Calculated properties

According to a tunnelling model on r²SCAN (VASP, relaxed), the Ga-doped a-Zr₀.₅₀Si₀.₅₀/Si contact (sample 1, dopant on Si site 1 in plane 2, with 4 Si neighbors) has a log10 of the specific contact resistivity in Ω·cm² of -9.09.
At the a tunnelling model on r²SCAN (VASP, relaxed, k points: 4) level, sample 13 of the a-Ti₀.₅₀(Si,Ge)0.50/Si₀.₅Ge₀.₅ contact stack with Ga-for-Ge substitution in the amorphous layer (site 1, local environment: 5 Ti, 1 Ge) shows a log10 of the specific contact resistivity in Ω·cm² of -9.00.
According to a tunnelling model on HSE06 (VASP, unrelaxed), the S-for-Si substitution at plane 4, site 8 (4-fold coordinated by Si) in wide sample 9 of the a-Ti₀.₅₀Si₀.₅₀-on-Si contact has a log10 of the specific contact resistivity in Ω·cm² of -9.37.
At the a tunnelling model on r²SCAN (our DFT code, unrelaxed) level, the As-for-Si substitution at plane 2, site 1 (4-fold coordinated by Si) in wide sample 3 of the a-Ti₀.₅₀Si₀.₅₀-on-Si contact shows a log10 of the specific contact resistivity in Ω·cm² of -9.37.
At the a tunnelling model on HSE06 + spin-orbit coupling level, Ga for Si in plane 2 (site 1, with 4 Si as neighbours) at a contact of amorphous Ti0.33Si0.67 on Si, sample 2 shows a log10 of the specific contact resistivity in Ω·cm² of -8.94.
At the a tunnelling model on r²SCAN (VASP, relaxed) level, sample 3 of the contact of amorphous Ti₀.₃₃(Si,Ge)0.67 on Si₀.₅Ge₀.₅ with Ge replaced by P at plane 2, site 3 (1 Ge and 3 Si neighbours) shows a log10 of the specific contact resistivity in Ω·cm² of -9.50.
At the a tunnelling model on HSE06 + spin-orbit coupling level, the In-doped a-Ti₀.₆₂Si₀.₃₈/Si contact (sample 2, dopant on Si site 4 in plane 3, with 4 Si neighbors) shows a log10 of the specific contact resistivity in Ω·cm² of -8.91.
At the a tunnelling model on r²SCAN (VASP, relaxed) level, the Sb-doped a-Ti₀.₆₂Si₀.₃₈/Si contact (sample 2, dopant on Si site 1 in plane 2, with 4 Si neighbors) shows a log10 of the specific contact resistivity in Ω·cm² of -9.27.
At the a tunnelling model on r²SCAN (VASP, relaxed, k points: 4) level, the P-doped a-Ti₀.₅₀Si₀.₅₀/Si contact (sample 3, dopant on Si site 1 in plane 5, with 4 Si neighbors) shows a log10 of the specific contact resistivity in Ω·cm² of -9.55.
According to a tunnelling model on r²SCAN (VASP, relaxed), B substituting for Si on the film side of the interface between Si and amorphous Ti₀.₅₀Si₀.₅₀ (sample 8, site 7, coordinated by 6 Ti and 2 Si) has a log10 of the specific contact resistivity in Ω·cm² of -8.77.
According to a tunnelling model on HSE06 + spin-orbit coupling, the Sb-doped a-Ni₀.₅₀Si₀.₅₀/Si contact (sample 4, dopant on Si site 3 in plane 3, with 4 Si neighbors) has a log10 of the specific contact resistivity in Ω·cm² of -9.30.
At the a tunnelling model on HSE06 + spin-orbit coupling level, Sn for Si in plane 4 (site 1, with 4 Si as neighbours) at a contact of amorphous Zr0.50Si0.50 on Si, sample 2 shows a log10 of the specific contact resistivity in Ω·cm² of -9.01.